First-principles data

SiH2I2 adsorbed on Mo(110), with half a layer of O in threefold hollows (2×1), coverage 0.89 per nm², intact by r²SCAN+rVV10 (remark: at best metastable, as a reacted form is lower in r2SCAN+rVV10) → surface deformation energy 0.09 eV, deformation energy of the adsorbate 0.02 eV, adsorbate-slab interaction energy, excluding deformation energies -1.01 eV, non-local van der Waals contribution to the adsorption energy -0.58 eV, ΔZPE of adsorption 0.01 eV, highest adsorbate harmonic frequency 2292 cm⁻¹
tetragonal P42/nmc HfO2, clamped to the polar phase's (011) plane at +2% biaxial strain, in its own lowest orientation by DFT-LDA (remark: the same calculation in r2SCAN+rVV10 missed its lab check; the tetragonal cell is distorted, and is tetragonal only on average) → film energy relative to the polar orthorhombic phase (Pca2_1) film 72.5 meV per formula unit
diamond cubic Si (Fd-3m), Ga on Si's site next to Ga on Si's site, charge -1, spin 1/2, about D3d symmetry, nucleus: Si with 3 Si at 2.34 to 2.36 Å and 1 Ga at 2.38 Å, 2.38 Å from the atom with the most spin, mean of 6 alike by r²SCAN on HSE06 geometries (remark: the isotropic part lacks core polarization) → ²⁹Si Fermi contact term -8.94 MHz, b(²⁹Si) (A∥ = a + 2b) -2.83 MHz
monoclinic BiSbTe3 (#10), La_Bi, an ordered alloy by r²SCAN+rVV10 → distance between La and its nearest neighbor Te in the 0 charge state 3.20 Å, lanthanum displacement from the lattice site in the 0 charge state 0.06 Å
excess fluorine atom in a-Ta4N5, in one cell, at the highest saddle of the easiest endless path, with nearby atoms Ta 2.18, Ta 2.21, N 2.29, N 2.42, N 2.43 Å away, without zero-point energy by PBEsol on rescaled r²SCAN geometries (remark: not checked against measurements; a most stable site has a host atom moved to another place, and a lower one may have been missed; for H in metallic glasses such barriers are mostly above the measured ones; a learned potential made the glass) → activation energy of the diffusion coefficient 3.32 eV
a-In-Ga-O (cation ratio In:Ga = 3:1), O atom (bonded to 3 In and 1 Ga at 1.85 to 2.34 Å), defect-free, quenched sample 3 by LAK on r²SCAN geometries (remark: such values missed their lab check; a learned potential made the glass) → ¹⁷O C_Q 2.49 MHz
non-crystalline Al2O3 with 7.2 surface OH groups per square nanometer, 2,2,6,6-tetramethyl-3,5-heptanedione (enol) adsorbed, 2.22 nm² cell, gas at 10 Pa by transition-state theory on optB88-vdW//r²SCAN+rVV10 (remark: not checked against measurements; one patch of a glass that a learned potential made; the slab has a lower form) → log10(θ) at adsorption-desorption equilibrium for the intact molecule, 250 °C, reactions ignored -0.4
amorphous TiO2 with 4.1 OH per nm², H2O adsorbed on a full inhibitor layer of acetic acid (bound by AcOH + OH* → C2H3O2* + H2O; 4.1 per nm²), 1.46 nm² cell by transition-state theory on ωB97M-V//r²SCAN+rVV10 (remark: r2SCAN+rVV10 missed its lab check on layers' densities and losses; includes a rearrangement of the surface; one patch of a glass that a learned potential made) → Arrhenius activation energy of molecular desorption at 250 °C 0.49 eV, log10 of the rate constant for non-dissociative desorption in s⁻¹ at 150 °C 11.5, log10 of the rate constant for non-dissociative desorption in s⁻¹ at 250 °C 12.6
alpha-gallium oxide (#167), H_O, charge +1, no free-carrier scattering, 1e20 defects/cm³, 300 K, relaxation-time approximation by r²SCAN + T-matrix and Boltzmann transport (remark: this method missed its lab check on dopants that give free carriers; the defect's scattering is probably a little low) → phonon frequency at 50% cumulative lattice thermal conductivity 2.5 THz, cutoff phonon mean free path for 50% accumulation of κ_lat 67 nm
hexagonal wurtzite Al0.75Sc0.25N having Zn on 12.5% of its cation sites and compensating vacancies on 4.17% of its N sites, stress-free, one quasi-random Al30Sc12Zn6N46 cell by DFT-LDA (remark: not checked against measurements) → unit-cell dimension a 3.237 Å, unit-cell parameter c 4.936 Å
non-polar orthorhombic (Pbcn) HfO2 with Ba on 3.12% of the cation sites and compensating vacancies on 1.56% of the O sites, clamped to the polar phase's (001) plane at -2% biaxial strain, in its own lowest orientation, one quasi-random Hf31BaO63 cell by r2SCAN meta-GGA (remark: not checked against measurements) → film energy relative to the polar orthorhombic phase (Pca2_1) film -2.7 meV per formula unit
isolated neutral I–Xe atom pair, lowest electronic state found, relative to the separate atoms by scalar-relativistic Hartree-Fock (remark: not checked against measurements) → pair potential V(r) at r = 0.35 Å 10225.4 eV, pair potential V(r) at r = 0.4 Å 7172.9 eV, pair potential V(r) at r = 0.45 Å 5156.2 eV, pair potential V(r) at r = 0.5 Å 3809.2 eV, pair potential V(r) at r = 0.6 Å 2133.4 eV, pair potential V(r) at r = 0.7 Å 1293.1 eV